{"compound": "amorphous SiO2 (4.1 OH/nm²)", "system": "etch step (*O)SiF3 + H2O(g) → *OH + SiF3(OH)(g) (H2O breaking the last Si-O back bond; once the site has reacted with 2 HF), at a site where one Si atom starts bonded to F at 1.57, F at 1.57, F at 1.57, O at 1.59 Å, 1.45 nm² cell", "method": "transition-state theory on ωB97M-V//r2SCAN+rVV10 with a CCSD(T) cluster correction", "remark": "r2SCAN+rVV10 missed its lab check on barriers; one patch of a glass that a learned potential made; one site of one small amorphous model; the surface is metastable, as it has a lower form", "log10 of the rate per empty site in s⁻¹ for gas-phase reactant at 1 Torr crossing the barrier at 250 °C": -7.2, "log10 of the rate per empty site in s⁻¹ for gas-phase reactant at 1 Torr crossing the barrier at 600 °C": -3.8, "log10(k/s⁻¹) from the adsorbed state at 25 °C": -14.9, "log10(k/s⁻¹) from the adsorbed state at 250 °C": -3.4, "log10(k/s⁻¹) from the adsorbed state at 600 °C": 2.6}
{"compound": "otherwise H-passivated Si(001)-2×1 surface with rebonded SB steps", "system": "reaction SiH3CH3(g) → SiH3* + CH3* (dissociative adsorption) at two neighbouring rebonded atoms at a step's foot (bare Si and bare Si), 4.73 nm² cell", "method": "transition-state theory on r2SCAN+rVV10", "remark": "this method missed its lab check on barriers", "base-10 logarithm of the per-site rate (s⁻¹, per free site) of barrier crossing from the gas at 1 Torr and 400 °C": -4.0, "base-10 logarithm of the per-site rate (s⁻¹, per free site) of barrier crossing from the gas at 1 Torr and 600 °C": -2.7, "base-10 logarithm of the per-site rate (s⁻¹, per free site) of barrier crossing from the gas at 1 Torr and 800 °C": -1.8, "base-10 logarithm of the per-site rate (s⁻¹, per free site) of barrier crossing from the gas at 1 Torr and 1000 °C": -1.2, "log10(k/s⁻¹) from the adsorbed state at 400 °C": 3.6, "log10(k/s⁻¹) from the adsorbed state at 600 °C": 5.2}
{"compound": "otherwise H-covered Si(001)-2×1", "system": "reaction C2H2(g) → C2H2* (addition to dangling bonds; one C atom bonds to each site) at the two atoms of one dimer (bare Ge and bare Ge), 2.36 nm² cell", "method": "transition-state theory on RPBE//r2SCAN+rVV10", "remark": "r2SCAN+rVV10 missed its lab check on barriers", "base-10 logarithm of the per-site rate (s⁻¹, per free site) of barrier crossing from the gas at 1 Torr and 400 °C": 1.0, "base-10 logarithm of the per-site rate (s⁻¹, per free site) of barrier crossing from the gas at 1 Torr and 600 °C": 1.5, "base-10 logarithm of the per-site rate (s⁻¹, per free site) of barrier crossing from the gas at 1 Torr and 800 °C": 1.8, "base-10 logarithm of the per-site rate (s⁻¹, per free site) of barrier crossing from the gas at 1 Torr and 1000 °C": 2.0}
{"compound": "H-terminated Ge(111) (one H per surface Ge atom)", "system": "etch step (*Ge)SiHF2 + H2O(g) → *GeH + SiHF2(OH)(g) (H2O breaking the last Si-Ge back bond), 1.25 nm² cell", "method": "transition-state theory on HSE06-D3(BJ)//r2SCAN+rVV10 with a CCSD(T) cluster correction", "remark": "r2SCAN+rVV10 missed its lab check on barriers", "log10 reaction rate (s⁻¹ per free site, from gas, 1 Torr, 25 °C)": -16.5, "log10 reaction rate (s⁻¹ per free site, from gas, 1 Torr, 250 °C)": -8.7, "log10 reaction rate (s⁻¹ per free site, from gas, 1 Torr, 600 °C)": -4.5, "log10(k/s⁻¹) for barrier crossing from the adsorbed state at 25 °C": -8.4}